- rutile VO$_{2}$ (P4$_{2}$/mnm), -0.75% biaxial strain in the (110) plane: r2SCAN average DOS within approximately ±0.2 eV of the Fermi level 0.440 states/eV per atom, DOS spin polarization near E$_{F}$ 100 %, largest atomic spin magnetic moment 0.960 Bohr magnetons, elastic strain energy 2.184 meV atom⁻¹, mean in-plane stress σ$_{∥}$ (positive = tensile) -4.911 GPa
- Cd4SeTe3 (Cmmm): PBEsol mean atomic volume 25.8 Å^3/atom
- rhombohedral Al$_{5}$NP$_{4}$ (R3m): r2SCAN mean atomic volume 18.4 Å^3/atom
- cubic InYAuAg (F-43m): mBEEF enthalpy of formation -0.68 eV/atom
- orthorhombic WSi$_{3}$C$_{4}$ (Amm2), -4.5% biaxial strain in the (001) plane, other dimensions held: r2SCAN minimum optical phonon frequency ω$_{min}$ at the Γ point (imaginary modes negative) 136.2 cm-1
- tetragonal ZrIr$_{2}$Ni (P4/mmm): PET-OMat-S (machine-learned potential) enthalpy of formation -0.64 eV/atom
- monoclinic MgMnSe$_{2}$ (Cm): PBEsol (remark: not the ground state; without LO-TO splitting) maximum zone-center phonon frequency (no LO-TO splitting) 286 cm-1
- La2CoNiO6 (R-3), +2.4% shear strain between [11-20] and [1-100]: HSE06 largest atomic spin magnetic moment 1.576 Bohr magnetons
- tetragonal Al$_{2}$CO (I-42d): PBEsol theoretical minimum direct band gap 2.171 eV
- cubic Co$_{2}$LiSn (Fm-3m): r2SCAN enthalpy of formation 0.13 eV/atom
- CdI2-type VI$_{2}$: HSE06+D3 minimum optical phonon frequency ω$_{min}$ at the Γ point (imaginary modes negative) 88.06 cm-1
- CuAu-ordered GaAlN$_{2}$, at 7.5 GPa: PBE0 theoretical minimum direct band gap 5.189 eV